DFT results

compound & space group & theory & RI & birefringence δ & experiment \\
\hline
ZnTl$_2$F$_4$ & I4/mmm & r2SCAN, of the electrons alone, at long wavelengths & 1.843 & 0.011 & - \\
La$_2$O$_3$ & Cmc2$_1$ & r2SCAN, of the electrons alone, at long wavelengths & 2.105 & 0.023 & La2O3 (P-3m1): refractive index 2.03 (at 589 nm) \\
Zn$_3$Ca$_3$Te$_2$O$_{12}$ & Ia-3d & r2SCAN, of the electrons alone, at long wavelengths & 1.905 & 0.000 & - \\
Y2Zr3O9 & P1 & r2SCAN, of the electrons alone, at long wavelengths & 2.120 & 0.047 & - \\
orthorhombic YLaO$_3$ & - & r2SCAN, of the electrons alone, at long wavelengths & 2.061 & 0.062 & - \\
monoclinic BiBaO$_3$ & C2/m & r2SCAN, of the electrons alone, at long wavelengths & 2.903 & 0.123 & - \\
AuAgS & C2/m & r2SCAN, of the electrons alone, at long wavelengths & 3.019 & 0.075 & - \\
KNO$_3$ & P6$_3$/mmc & r2SCAN, of the electrons alone, at long wavelengths & 1.437 & 0.161 & KNO3 (Pnma): refractive index 1.335 (at 589 nm, lower of two listed indices); KNO3 (orthorhombic nitre, Pnma): size of the birefringence 0.17 (at 589 nm) \\
ZnB2Se4 & I-4 & r2SCAN, of the electrons alone & 2.679 & 0.024 & - \\
dolomite-type SrSnB$_2$O$_6$ & - & r2SCAN, of the electrons alone, at long wavelengths & 1.736 & 0.118 & - \\
Al$_2$Bi$_2$SrO$_7$ & I4/mmm & r2SCAN, of the electrons alone, at long wavelengths & 2.348 & 0.245 & - \\
CdOHF & Pmn2$_1$ & r2SCAN, of the electrons alone, at long wavelengths & 1.700 & 0.054 & - \\
Na3Y(BO3)2 & P21/c & r2SCAN, of the electrons alone, at long wavelengths & 1.651 & 0.091 & - \\
Ca3B2N4 & R-3 & r2SCAN, of the electrons alone, at long wavelengths & 2.009 & 0.018 & - \\
TiPbF$_6$ & F-43m & r2SCAN, of the electrons alone, at long wavelengths & 1.650 & 0.000 & - \\
MgLa$_2$O$_4$ & P4$_2$/ncm & r2SCAN, of the electrons alone, at long wavelengths & 2.108 & 0.084 & - \\